| formula | space group | system | method | remark | result |
|---|---|---|---|---|---|
| monoclinic KO3Cl | - | (010) facet, 11.2-Å-thick slab | PBEsol+D3(BJ) | - | ionization potential (IP) 6.75 eV |
| Ca3 Pb12 Sr1 | Im-3m | neutral N at an interstitial site, 32-atom host supercell, chemical potentials taken from the elemental phases | PBE+D3(BJ) | doubtful: it includes the strain energy of another functional's geometry | ΔEf 3.12 eV |
| Cs2ZrPAs | Immm | (100) surface, 5.2 Å film | DFT (PBE) | - | density of electronic states g(E) within roughly 0.2 eV on either side of the Fermi level 0.916 states/eV per atom |
| NbP | I41md | (110) surface, 4.7 Å film | DFT-LDA | doubtful: it includes the strain energy of another functional's geometry | surface energy σ 2.42 J m-2 |